Computed values

r2SCAN gives Ba2ZrPdO6 (Fm-3m) a static relative permittivity of 24.1.